cubic La6Sn2NO (Fm-3m), Ga substituting for Sn (GaSn), 1 out of 8 by DFT-HSE06 → electronic density of states near the Fermi level (within about 0.4 eV) 0.562 states/eV per atom
In4BiTe3 (I4/mmm), P substituting for Te (site 1 of 2), 1 in 12 by HISS → electronic density of states near the Fermi level (within about 0.4 eV) 0.274 states/eV per atom